Simulation summary

amorphous-phase GeSe₂, one CH4 molecule, at the bottleneck of one simulation cell, centered 2.13 Å from the nearest atom of the unperturbed glass, shortest guest–host contact H···Se 2.56 Å | r2SCAN on r2SCAN+rVV10 geometries (remark: not checked against measurements; a learned potential made the glass) | activation energy of permeability (peak of the lowest-barrier path across the glass, gas-phase reference): 1.10 eV | energy barrier for diffusion along the easiest path through the glass (highest point minus lowest-energy site): 1.06 eV